First-principles data

[r2SCAN+rVV10] Pca2_1 Hf0.5Zr0.5O2 (001) slab in vacuum (6 cation layers), polar axis c, Hf and Zr in alternate planes, with 2 × (O replaced by NH) on each face per 26 Å² cell, faces named by its polarization as cut (remark: not checked against measurements; the film left that phase as it relaxed, and what it became depends on the search; sensitive to the arrangement of H; the k-mesh can miss a band edge): P+ surface electron affinity = 1.37 eV, electron affinity of the negative polar surface = 1.37 eV
[r2SCAN+rVV10] self-standing TiO2(010) film of 6 cationic layers derived from the bulk brookite structure, H2O adsorbed on both surfaces at 5 per 47 Å² each, indexed to lattice parameters 9.2, 5.4 and 5.1 Å (remark: not checked against measurements; some molecules are loosely bound and turn easily; sensitive to the arrangement of H; the k-mesh can miss a band edge): E_ea relative to the bulk conduction-band edge (mean of both sides) = 4.38 eV